| formula | symmetry | system | method | remark | result |
|---|---|---|---|---|---|
| Ca5MnO6 | C2/m | - | hybrid DFT (HSE06) | - | calculated smallest direct band-gap energy E_g,dir 4.45 eV; signed distance to the hull of all other phases (positive above) 22 meV/atom |
| Zr5Te4 | I4/m, tetragonal | (110) slab, slab: large | RPBE | - | DFT-RPBE adsorption energy E_ads of H -0.52 eV |
| NiO2H | Cm, monoclinic | - | r2SCAN+U+rVV10 | - | bulk modulus K 115 GPa |
| CoCaSi2O6 pyroxene | - | - | r2SCAN+U (on a learned potential's structures, which DFT didn't relax again where its forces were small, with any size correction from that potential's own relaxations) | - | diffusion barrier of interstitial copper along the most favourable path 0.314 eV |
| SnRuSc | I4/mmm, tetragonal | - | DFT (r2SCAN) | - | E_form -0.66 eV atom⁻¹ |
| Hf2WO6 | C2/m | (021) surface | r2SCAN+U+rVV10 | - | specific surface energy 1.38 J m-2 |
| Ho3P2Se | P-3m1, trigonal | (10-12) slab | DFT (r2SCAN) | on (10−12), N next to Ho, H to Ho and P | DFT-r2SCAN reaction barrier for NH3 dissociation from the adsorbed molecular precursor 1.28 eV; r2SCAN activation energy for NH3 dissociation from the gas phase 0.22 eV; r2SCAN dissociative adsorption energy of NH3 (adjacent fragments) 0.05 eV; r2SCAN TS energy for NH3 dissociation relative to the gas-phase molecule and clean surface 0.223 eV |
| Sn3Ni2Ca3 | Cmcm, orthorhombic | - | DFT (r2SCAN) | - | volume 23.2 Å³/atom |
| CuLaSb2 | P4/nmm, tetragonal | (103) slab | r2SCAN+rVV10 | - | electron work function 3.97 eV |
| Ga3Ca2 | Immm, orthorhombic | (121) slab | DFT (r2SCAN) | - | specific surface energy 0.68 J m-2 |
| normal spinel Ga2CoO4 | - | - | DFT (r2SCAN) | - | volumetric mass density 6.01 g/cm^3; signed distance to the hull of all other phases (positive above) -9 meV/atom; energy of cohesion 4.95 eV atom⁻¹ |
| La12Ni6Zn | Im-3 | interstitial H | DFT (r2SCAN) | - | H binding energy (one added atom) 0.88 eV; volume occupied by a single inserted H atom 2.7 Å³; M_tot(host cell + one H atom) − M_tot(host cell) 0.00 μ_B |